Simulation summary

PET-OMat-S+D3(BJ) (machine-learned potential) gives ordered WS₁.₂Se₀.₈ (Cm) (ε_biax = -2.4% in the (001) plane, all other strains zero) an energy relative to the unstrained cell of 12.01 meV/atom and a mean in-plane stress, positive in tension of -4.675 GPa.
GGA-PBE predicts that GeSiN₂O (P2₁) has a shortest distance from Ge to its first shell of neighbours of 1.777 Å and a longest distance from Ge to its first shell of neighbours of 1.852 Å.
AM05 gives Y3Sc2AlN6 (Cm) (remark: doubtful: it includes the strain energy of another functional's geometry) a formation energy of -1.60 eV/atom.
PW91 gives ordered Ta₀.₂Nb₀.₈N (P-6m2) (remark: doubtful: it includes the strain energy of another functional's geometry) a formation energy of -1.42 eV/atom.
revTPSS gives CdHgZnTe₃ (Imm2) a hole mass (harmonic mean over directions) of 0.121 m_e.
GGA-PBE gives RuCoNi₂ (F-43m) a density of 9.602 g/cm³, a mean distance to the nearest neighbour of 2.498 Å, a lattice constant a of 5.768 Å and a mean distance from the Ru site to its 8 nearest neighbours of 2.498 Å.
GGA-PBE gives an isolated sheet of BiTaSe₄ (uniaxially strained in-plane by -1%, normal to a shortest lattice vector) a lattice constant a of 3.652 Å, a lattice constant b of 6.802 Å, a mean distance to the nearest neighbour of 2.639 Å, a height between the outermost atoms of 3.479 Å, a shortest distance from Ta to its first shell of neighbours of 2.508 Å and a longest distance from Ta to its first shell of neighbours of 2.674 Å.
GGA-PBE predicts that PbTi2ZrO6 (R32) has a density of states within about 0.2 eV of the Fermi level of 0.460 states/eV per atom, a spin polarisation near the Fermi level of 69.88 % and a largest spin moment on one atom of 0.720 μB.
PW91 predicts that Ge₂SiC (Pmm2) (at 7.5 GPa) has a density of states within about 0.4 eV of the Fermi level of 0.132 states/eV per atom.
r²SCAN predicts that LuPb₂SbO₆ (P4/mmm) has a volume of 14.3 Å³/atom.
revTPSS predicts that eta-AuSn₄ (Ccce) (+1% equibiaxial strain in (001)) has a computed band gap of 0.00 eV.
PET-OMat-S (machine-learned potential) gives Zr₃VB₄ (Pm) a volume of 12.5 Å³/atom.
GGA-PBEsol predicts that PdCuAl₂ (P-3m1) (fixed AuCuAl₂ cell) has a computed band gap of 0.00 eV.
PW91 gives cubic Na₃Bi a lowest optical phonon at the zone centre (negative if imaginary) of 79.45 cm⁻¹.
GGA-PBEsol gives NbCrN₂ (Pmm2) (ε_[001] = -1.2%, uniaxial) a volume of 9.2 Å³/atom.
GGA-PBE gives Na₂Nb₂O₃Te₃ (R3m) a formation energy of -1.19 eV/atom.